First-principles data

When the V_O–H_i complex in monoclinic HfO2 (#14) (on the O site with 3 Hf neighbours at a mean 2.08 Å, net spin 1 μB at charge 0 and 0 μB at charge -1, in a metastable form at charge -1) is calculated with HSE06 + one-dimensional multiphonon theory (remark: one charge is never the lowest (negative U); one vibration describes it poorly; other routes probably dominate; such values missed their lab check badly, and real capture can be far faster), the direct NMP electron capture cross section, 300 K, charge state 0 is 1.4e-17 cm², the direct NMP electron capture cross section, 150 K, charge state 0 is 7.8e-19 cm², the direct NMP electron capture cross section, 450 K, charge state 0 is 3.5e-17 cm², the nonradiative electron capture coefficient at 300 K, direct multiphonon emission, for a center initially in charge state 0 is 1.3e-10 cm³/s and the Ea of the electron capture cross section around 300 K, defect initially in charge state 0 is 0.07 eV.